First-principles data

Crystal  Symmetry  Method  E_f [eV per atom]
Sr4Zn3Sb8  I-42m  r2SCAN+rVV10  -0.67
SbXe2F9  #9  r2SCAN+rVV10  -1.60
Sr2As  Fm-3m  r2SCAN+rVV10  -1.07
Na3Er3ZrS8  #166  DFT-r2SCAN  -2.08
CaCd4F10  #139  DFT-r2SCAN  -2.84
Hf3VRh2  P4/mmm  DFT-r2SCAN  -0.64
Ba4Ag2N  P21/m  DFT-r2SCAN  -0.34
Sr2YNi2AlO7  #46  r2SCAN+U  -2.72
ordered Sc3PTe1.5Se0.5  #12  DFT-r2SCAN  -1.59
TiZnSb  #129  DFT-r2SCAN  -0.41
Mg8Cu2Al4Si7  #6  DFT-r2SCAN  -0.04
ScHf2Zr  R3m  DFT-r2SCAN  0.06
Ni2Pt  #12  DFT-r2SCAN  -0.07
NbV6Mo12  #2  DFT-r2SCAN  -0.11
CaIr2SiAs  #129  DFT-r2SCAN  -0.82
Zr2PdCu3Al2  #156  DFT-r2SCAN  -0.50